Simulation summary

r2SCAN run on wurtzite GaN, complex formed by B on the Ga site and B on the Ga site (BGa–BGa), lowest-energy structure taken separately for each charge (remark: not checked against measurements) finished: Ω_rel for q = +1 with EF at the valence-band maximum = -18.8 Å3, V_rel (q = +1, EF = CBM) = -13.1 Å3, strain derivative of the defect formation energy, dE_f/dε, for biaxial tension in the (001) plane, q = +1, EF at the VBM = 269 meV/%, lowest slope of formation energy vs. tensile strain among defect orientations, uniaxial stress along [100], charge +1, Fermi level at the valence band maximum = 31 meV/%, max ∂E_form/∂ε for [100] uniaxial stress, tension positive, maximum taken over orientations, charge state q = +1, εF = VBM = 160 meV/%
r²SCAN+rVV10 run on ZrO2 in the polar orthorhombic Pca2_1 phase, (001)-oriented film under +1% epitaxial (biaxial) strain, coherent switching by the shift-across (SA) path through Pbcm (remark: not checked against measurements) finished: polarization reversal barrier = 133.8 meV per formula unit, spontaneous polarisation along c, taken as half the switched charge = 67.9 μC cm⁻²
PBE0-D3(BJ)//ωB97X-D3(BJ) run on gas-phase ion-pair formation e⁻ + IrMeCl2 → IrMeCl⁺ + Cl⁻ + e⁻ (remark: not checked against measurements) finished: thermochemical onset at 0 K = 8.72 eV
r2SCAN run on solute Mn atom at the (111) pure twist boundary (Σ7 CSL) in fcc Cu, most open Cu substitutional site, solute coverage 1/1.16 nm⁻² (remark: this method missed its lab check) finished: impurity segregation energy with respect to the substitutional position in bulk Cu (negative = attractive) = -0.06 eV
scalar-relativistic PBE0 run on an isolated pair of neutral Os and Bi atoms, lowest electronic state found, spin-unrestricted (remark: unlike r2SCAN's) finished: number of unpaired electrons (nα − nβ) at r = 0.45 Å = 3
HSE06 (partly with r²SCAN force constants) + T-matrix and Boltzmann transport run on MgO (Fm-3m), Ca on Mg's site, neutral (remark: the same calculation in r2SCAN missed its lab check) finished: critical defect concentration for a 10% drop in κL at 300 K = 8.3e+19 cm⁻³
scalar-relativistic r²SCAN run on isolated system of one neutral gallium atom and one neutral yttrium atom, lowest-energy electronic solution found, classical scattering integral over the repulsive part of the pair potential, energy as ECM (remark: not checked against measurements) finished: transport cross section at 100 eV = 4.27 Å², transport cross section at 300 eV = 2.59 Å², transport cross section at 1000 eV = 1.42 Å², transport cross section at 3000 eV = 0.752 Å²
PBEsol ΔSCF on r²SCAN geometries run on alpha-quartz SiO2 (P3221), N on O's site next to interstitial Li, charge 0, atom: N with 2 Si at 1.63 Å and 1 Li at 1.93 Å, part of the defect (remark: such values missed their lab check) finished: N 1s XPS chemical shift vs. N on the O site (q = -1) = 1.48 eV
HSE06 on r²SCAN geometries run on interstitial K atom in amorphous SiOC with 9% C and no H, charge state +1, averaged over cells (remark: not checked against measurements; the glass is a bond-switching model; a lower path may be missing) finished: Em for migration 10 Å away from the lowest-energy site = 0.41 eV
PBEsol (partly with r²SCAN force constants) + T-matrix and Boltzmann transport run on 4H-CSi, Sn on the C site (SnC), 4H structure, h site of the C sublattice, defect charge +1, 1 unpaired e⁻, 1 × 10^20 defects per cm³, scattering by free carriers omitted, mean over directions (remark: the same calculation in r2SCAN missed its lab check on dopants that give free carriers; the defect's scattering is probably a little low; leaves out scattering by the defect's spin or reorientation; rough, as its electronic state depends on the k-points; sensitive to a small gap between the defect's levels) finished: lattice thermal conductivity κL at 300 K including only the force-constant perturbation of the defect = 174 W/m-K
LAK ΔSCF on r²SCAN geometries run on low-density non-crystalline InGaZnO4 (mass density 4.75 g/cm³), O atom (of a hydroxyl; neighbours Zn at 2.01 Å (which has 4 O), Ga at 2.15 Å (5 O), In at 2.30 Å (5 O); H at 0.993 Å; 0.99 Å from the defect) at interstitial H (charge +1; as a hydroxyl; nearest metals Zn at 2.5 Å, Ga at 2.6 Å, Zn at 2.6 Å, In at 2.6 Å and In at 2.8 Å) (remark: a learned potential made the glass; without the cell's charged background, about 0.2 eV higher per unit of positive charge) finished: oxygen 1s core-level binding energy minus its mean value in the film without defects = 2.05 eV
harmonic transition-state theory on optB88-vdW//rev-vdW-DF2 run on the reaction Mo(NH2)I* + H* → Mo(NH2)* + HI* on Mo/N-terminated β-Mo2N(001) (remark: the same calculation in rev-vdW-DF2 missed its lab check on barriers; the program warned about an electronic state; a much lower path may exist; no saddle, and the path may rise further) finished: log10 of the forward reaction rate per site in s⁻¹ at unit coverages and 200 °C = -23.3, log10 of the forward reaction rate per site in s⁻¹ at unit coverages and 300 °C = -17.1, log10 of the forward reaction rate per site in s⁻¹ at unit coverages and 400 °C = -12.7, log10 kb (s⁻¹ per site, unit coverages) at 300 °C = 4.6
CCSD(T)//ωB97X-D3(BJ) run on process e⁻ + Si2H5(NiPr2) → NiPr2⁻ + Si2H5 (DEA, gas phase), parent molecule: (diisopropylamino)disilane (remark: not checked against measurements) finished: thermochemical onset at 0 K = 2.83 eV
r2SCAN run on amorphous In2O3 (a-In2O3), O atom (neighbours In at 2.04 Å (which has 5 O), In at 2.24 Å (5 O), In at 2.26 Å (6 O), In at 2.29 Å (7 O); 2.7 Å from the defect) at an O vacancy (charge 0; the missing O was bonded to 4 In; nearest metals In at 1.6 Å, In at 1.8 Å, In at 2.4 Å, In at 2.5 Å and In at 3.7 Å) (remark: not checked against measurements; a learned potential made the glass; with the core hole its sign may differ) finished: initial-state contribution to the O 1s binding energy shift from the average over O atoms in the defect-free film = 0.58 eV, ΔEB(O 1s, initial state) with respect to the same site in the defect-free cell = 0.28 eV
HSE06 ΔSCF on r²SCAN geometries run on c-Si, complex formed by a substitutional In dopant and a substitutional C dopant (InSi–CSi), charge -1, atom: Si with 3 Si at 2.33 to 2.35 Å and 1 In at 2.56 Å, 2.6 Å from the defect (remark: such values missed their lab check; one k-point can split like atoms by about 0.3 eV; the frozen core may make Si's shifts 10 to 20% too large) finished: Si 2p BE shift vs. pristine crystal = -0.80 eV
PBEsol on HSE06 geometries run on HfO4Zr (Pc), oxygen divacancy (VO–VO), polar orthorhombic phase, Hf and Zr in alternate (001) planes, charge -1, spin 1/2, on the O site with 2 Hf and 2 Zr at a mean 2.19 Å and the O site with 2 Hf and 2 Zr at a mean 2.19 Å, about C1 symmetry, nucleus: Zr with 5 O at 2.12 to 2.28 Å, with the most spin (remark: hardly checked against measurements for such a metal; this charge is never the stable one; much of the isotropic part may be the PAW potential's error; the isotropic part is numerically unsure by about 3 MHz; the orbital term is left out, and may be large; the isotropic part lacks core polarization) finished: ⁹¹Zr isotropic hyperfine coupling constant = 24.2 MHz